Computed values

Task: estimate the HISS result for C on Si's site near the interface of nitrided SiO2 on 4H-SiC(11-20) (6.8 Å into the 4H-SiC from interface 2, at a site bonded to 4 C) (remark: one site in one model; shallow levels aren't counted).
Answer: stable charge state across the 4H-SiC band gap 0.00 e